Pt3ZnSb2 (Cmcm) / optB88-vdW / density of states within about 0.4 eV of the Fermi energy 0.387 states/eV per atom
B2 nickel monoaluminide (Pm-3m), substitutional hafnium impurity at the nickel site, 1 of 16 replaced / PBEsol / density of states within about 0.4 eV of the Fermi energy 0.544 states/eV per atom
orthorhombic La2PtCu3Al4 (C222), substitutional lead impurity at the aluminum site (site 2 of 3), 1 of 12 replaced / PBEsol / density of states within about 0.4 eV of the Fermi energy 0.621 states/eV per atom
tetragonal Ba2MgZn3Si4 (P-4m2), substitutional lead impurity at the silicon site (site 1 of 3), doped with 25% lead / HISS+SOC / density of states within about 0.4 eV of the Fermi energy 0.126 states/eV per atom
rhombohedral Ga6AlAsSb6 (R3m), neutral gallium vacancy defect (site 6 of 6), 42-atom simulation cell / PBEsol / density of states within about 0.4 eV of the Fermi energy 0.198 states/eV per atom
hexagonal Mn3ZnC2 (P6_3/mmc), neutral manganese vacancy defect (3-fold site), 48-atom simulation cell / r²SCAN / density of states within about 0.4 eV of the Fermi energy 0.427 states/eV per atom / spin polarisation near the Fermi level -23.81 % / total spin magnetic moment of the cell 53.7 Bohr magnetons / maximum local spin moment 2.723 Bohr magnetons
tetragonal Rh3Cu4 (I4/mmm) / WC / density of states within about 0.4 eV of the Fermi energy 1.011 states/eV per atom
trigonal CuAs2Se (P3m1) / rVV10 / density of states within about 0.4 eV of the Fermi energy 0.501 states/eV per atom
cubic RuPdGa2 (Fm-3m) / r2SCAN+rVV10 / density of states within about 0.4 eV of the Fermi energy 0.414 states/eV per atom
triclinic CaSc2Zr3N6 (P-1), substitutional bismuth impurity at the zirconium site (site 2 of 2), 1 of 9 replaced / r2SCAN+D3(BJ)-ATM / density of states within about 0.4 eV of the Fermi energy 0.187 states/eV per atom
monoclinic ordered Sn0.4Ge0.6 (C2/m) / PBEsol / density of states within about 0.4 eV of the Fermi energy 0.127 states/eV per atom
Sn3Ge4Si5 (Pm) / PBEsol / density of states within about 0.4 eV of the Fermi energy 0.073 states/eV per atom
Zr2Ni2Si3 (P21/m), Hf substituting for Zr (9-fold site), 1 in 8 / HSE06 / density of states within about 0.4 eV of the Fermi energy 0.298 states/eV per atom
orthorhombic La2AgCu3As4 (C222), substitutional germanium impurity at the arsenic site (site 2 of 3), 1 of 12 replaced / LDA / density of states within about 0.4 eV of the Fermi energy 0.213 states/eV per atom
tetragonal CrPd2Au (P4/mmm), substitutional molybdenum impurity at the chromium site, 1 of 8 replaced / r²SCAN / density of states within about 0.4 eV of the Fermi energy 0.742 states/eV per atom / spin polarisation near the Fermi level 65.44 % / total spin magnetic moment of the cell 26.87 Bohr magnetons / maximum local spin moment 3.740 Bohr magnetons
orthorhombic TiNi2SiGe (Fmm2) / PBEsol / density of states within about 0.4 eV of the Fermi energy 0.713 states/eV per atom
Hf3TaSb4 (R3) / HISS / density of states within about 0.4 eV of the Fermi energy 0.274 states/eV per atom
monoclinic Hf2TiSi2 (C2/m) / r²SCAN / density of states within about 0.4 eV of the Fermi energy 0.586 states/eV per atom
monoclinic SnTiNb2S8 (C2) / r2SCAN+D3(BJ) / density of states within about 0.4 eV of the Fermi energy 0.428 states/eV per atom
TaIrSi (Pnma), Bi substituting for Ir, 1 in 8 / r²SCAN / density of states within about 0.4 eV of the Fermi energy 0.397 states/eV per atom
hexagonal YOs3B2 (P6/mmm), neutral yttrium vacancy defect, 36-atom simulation cell / BEEF-vdW / density of states within about 0.4 eV of the Fermi energy 0.689 states/eV per atom
cubic MgLa7 (Fm-3m), neutral magnesium vacancy defect, 32-atom simulation cell / rMS-RPBEl / density of states within about 0.4 eV of the Fermi energy 1.414 states/eV per atom
Ru2BiO6 (P-31m) / HISS / density of states within about 0.4 eV of the Fermi energy 0.432 states/eV per atom
tetragonal Ti2MnIr2NiAl2 (P-4m2) / LDA / density of states within about 0.4 eV of the Fermi energy 0.489 states/eV per atom